First-principles data

GeBr₂F₂ (space group C2/c, #15) / phonons at Γ and the response to a field (r²SCAN+rVV10) / low-frequency dielectric constant used as input to AMSET: 3.5 / effective POP energy: 34 meV
BeIn2O4 (space group Pnma) / phonons at Γ and the response to a field (r²SCAN) / low-frequency dielectric constant used as input to AMSET: 10.0 / effective POP energy: 63 meV
Cd2SeS (space group P3m1) / phonons at Γ and the response to a field (r²SCAN+rVV10) / low-frequency dielectric constant used as input to AMSET: 9.2 / effective POP energy: 31 meV
ordered Ga₀.₅Al₀.₅Sb (space group P-4m2, #115) / phonons at Γ and the response to a field (r²SCAN+rVV10) / low-frequency dielectric constant used as input to AMSET: 13.6 / effective POP energy: 32 meV
ordered ZnTe₀.₅S₀.₅ (space group I-42d, #122), temperature: 600, bands: hse06, carriers: holes, doping: 19 / phonons at Γ and the response to a field (r²SCAN) / low-frequency dielectric constant used as input to AMSET: 10.0 / effective POP energy: 33 meV
Mg₆Se₅S (space group C2/m, #12) / phonons at Γ and the response to a field (r²SCAN) / low-frequency dielectric constant used as input to AMSET: 17.2 / effective POP energy: 40 meV
BeSnP₂ (space group I-42d, #122) / phonons at Γ and the response to a field (r²SCAN) / low-frequency dielectric constant used as input to AMSET: 11.7 / effective POP energy: 40 meV
Sc₂SeS₂ (space group Fddd, #70), temperature: 600, bands: hse06, carriers: electrons, doping: 19 / phonons at Γ and the response to a field (r²SCAN+rVV10) / low-frequency dielectric constant used as input to AMSET: 19.4 / effective POP energy: 43 meV